Computed values

formula	case	method	remark	result
the reaction SiH3OC(CH3)(CHC(CH3)(O))* → SiH2OC(CH3)(CHC(CH3)(O))* + H* on Co/Si-terminated CoSi(100)	-	rev-vdW-DF2	not checked against measurements; a lower, chelated state may have been missed	energy change of the surface reaction, each species adsorbed on its own -0.45 eV
cyclo[C(CC)CHCHCHCHCH]* + O* → cyclo[C(CC)CCHCHCHCH]* + OH* on Mo(111)	-	optB88-vdW//rev-vdW-DF2	not checked against measurements	energy change of the surface reaction, each species adsorbed on its own 0.35 eV
surface reaction HCN_ads → CH_ads + N_ads on HfN(100) terminated by both Hf and N atoms	-	optB88-vdW//rev-vdW-DF2	not checked against measurements; the program warned about an electronic state	energy change of the surface reaction, each species adsorbed on its own 1.89 eV
the reaction SiIN(C(CH3)(NCH3))(CH3)* → SiN(C(CH3)(NCH3))(CH3)* + I* on Ni/Si-terminated NiSi(111)	-	optB88-vdW//rev-vdW-DF2	not checked against measurements	energy change of the surface reaction, each species adsorbed on its own -0.86 eV
vicinal 4H-SiC(0001) surface with bilayer steps and H termination	reaction NH3(g) + H* → NH2* + H2(g) (exchange with a surface group; the two bonds swap partners) at a surface C atom at a step's edge, 2.62 nm² supercell	HSE06-D3(BJ)//r²SCAN+rVV10	not checked against measurements	E(separated products) − E(separated reactants) 1.48 eV
Ru (0001), bare	reaction Hf(NO3)4 → HfN4O11* + O* (in which further bonds part too), surface cell area 1.01 nm²	rev-vdW-DF2//r²SCAN+rVV10	not checked against measurements; other bonds change too	adsorbed-product state energy with respect to the isolated reactants -6.37 eV
the reaction Co(cyclo[C(CHCH3)CHCHCHCH])* → Co* + cyclo[C(CHCH3)CHCHCHCH]* on Si-terminated CoSi2(111)	-	rev-vdW-DF2	this method puts whole depositions too far uphill	energy change of the surface reaction, each species adsorbed on its own 0.90 eV
amorphous-like RuO$_2$ layer on Ru(0001) with 3.8 surface OH per nm² (modelling Ru's native oxide)	reaction OH* + BuSH → SBu* + H2O (BuSH = butanethiol), surface cell area 1.57 nm²	r²SCAN+rVV10	not checked against measurements; one patch of a glass that a learned potential made	adsorbed-product state energy with respect to the isolated reactants -2.13 eV